First-principles data

## SiH3CH3(ads) → CH3(ads) + SiH3(ads) on TaSi2(10-12) (Si termination, Ta precoverage 17.7 nm⁻²), 1.53 nm² of surface per periodic cell
harmonic transition-state theory on optB88-vdW//rev-vdW-DF2 results
remark: the same calculation in rev-vdW-DF2 missed its lab check on clean surfaces' barriers; the layer has a lower arrangement that the search missed; the barrier may be too high, as the path starts above the reactants' lowest state
log10 of the reaction probability per gas-surface collision at 300 °C: 0.0

## fluorinated α-phase Al2O3(0001), 15.3 bridging fluorine atoms per square nanometre, recoil ejection of O from the surface, O bound to the surface by 4 O-Al bonds and 2.07 Å lower than the top atom of the slab, kicked 25° off the outward normal along a random unobstructed azimuth, 1.37 nm² lateral cell, 0 K
RPBE on r²SCAN geometries results
remark: not checked against measurements
energy cost of removing a neutral oxygen atom with all atomic positions fixed: 9.33 eV

## N substituting for O at the (-111) twin boundary in monoclinic HfO2, substituting for O 1.4 Å from the boundary plane, charge -1, one solute atom per 1.32 nm²
r²SCAN results
remark: not checked against measurements; no finite-size charge correction; the two grains differ in potential
energy of the segregated solute minus that of the solute on a substitutional site in bulk HfO2: -0.14 eV

## wurtzite AlN (P63mc), Ga on Al's site next to Li on Al's site, charge 0, spin 1, about Cs symmetry, nucleus: Al with 4 N at 1.87 to 1.91 Å, 4.62 Å from the atom with the most spin, mean of 2 alike
r²SCAN on HSE06 geometries results
remark: the isotropic part lacks core polarization
a_iso(²⁷Al): -12.7 MHz
b(²⁷Al) = (A∥ − A_iso)/2: 0.43 MHz